{"compound": "InAl2NAs2", "space_group": "Imm2, No. 44", "system": "(100)-plane biaxial strain: -2.25%", "method": "r2SCAN+SOC", "strain energy Es [meV per atom]": 12.05, "average in-plane stress (tensile positive) [GPa]": -4.404}